DFT results

formula & space group & system & theory & result & expt. \\
\hline
Sr2TeI2 & R-3m & - & BEEF-vdW & electron band mass 0.70 m₀ & - \\
NpCl3 & P63/m & - & HSE06+SOC & calculated energy band gap 2.9 eV & - \\
VNbBr6 & P-31m & - & LDA & DOS within ~0.2 eV of EF 0.873 states/eV per atom; DOS spin polarization near EF 13.14 %; maximum atom-resolved spin moment 1.747 μB & - \\
CoIrSr2Si2 & P-4m2 & - & r2SCAN & DOS within ~0.2 eV of EF 0.491 states/eV per atom & - \\
PtCo & P-3m1 & +0.5% equibiaxial strain in (0001) & PBEsol+DMFT & calculated energy band gap 0.0 eV & unstrained PtCo (phase not stated): band gap = 0 eV (metallic, no gap) \\
La4Ca4Sb3As & Amm2 & fixed Ba4La4Sb3As cell & HSE06 & calculated energy band gap 0.0 eV & - \\
hcp aluminium & P6_3/mmc & -1.6% strain applied along the [0001] axis & r2SCAN & DOS within ~0.2 eV of EF 0.389 states/eV per atom; average Fermi velocity 14.91 10⁵ m/s & - \\
SiSSe & P2_1/c & -1% strain applied along the [001] axis & PET-OMAD-S+D3(BJ) (machine-learned potential) & V/N 22 Å3/atom & - \\